Calculated properties

Compound, Space group, Theory, Result
fluoranil (C₆O₂F₄), P2₁/c, a fit to the RPA's screening (on r²SCAN's bands), reciprocal screening length 1.32 Å⁻¹
cubic calcium metasilicate perovskite, -, r2SCAN, electronic part of the relative permittivity at the r²SCAN level 3.55
SmNiP, P6₃/mmc, r2SCAN, enthalpy of formation -1.30 eV atom⁻¹
BeAl₂SiN₄, Pc, r²SCAN+rVV10, B0 223 GPa
Ca₂Pt₂In, C2/c, r²SCAN+rVV10, elongation of the Wulff polyhedron 1.12; flatness of the Wulff polyhedron 1.01; fraction of the Wulff shape covered by the predominant {hkl} family 17 %; average surface energy of the equilibrium crystal shape 1.17 J m-2; formation energy ΔEf for a 5 nm crystallite -0.753 eV atom⁻¹; sphericity of the Wulff shape 0.96
β-zinc oxalate(001) surface, -, r2SCAN, γ_surf 0.24 J m-2
CuIn₃As₂Se₂, P4̄m2, r²SCAN+rVV10, B0 62 GPa
TaPd5, C2/m, r2SCAN, V/N 15.1 Å3/atom
Mn₃Pd₇, C2/m, r2SCAN, V/N 14.9 Å3/atom
clinopyroxene calcium magnesium metasilicate, -, HSE06, net spin moment 0.00 Bohr magnetons per atom
Na6MgTi3Si2O8(PO4)4, P1, r2SCAN, crystal density 3.00 g/cm3; energy relative to competing phases 31 meV/atom; E_coh per atom 5.58 eV atom⁻¹
YHf₃N₄, C2/m, r2SCAN, enthalpy of formation -1.92 eV atom⁻¹
Tl₃YS₃, P2₁/m, HSE06, enthalpy of formation -1.12 eV atom⁻¹
CaAl₂H₈, P2₁/c, r2SCAN, self-trapped hole (STH) level above Ev 2.81 eV; self-trapping energy for holes 0.638 eV
Cu₄Hg₈Ga₃RhS₁₆, C2, HSEsol, V/N 21.3 Å3/atom
BaAuGa, P6₃/mmc, LDA, shear modulus G 14 GPa; Young's modulus E 38 GPa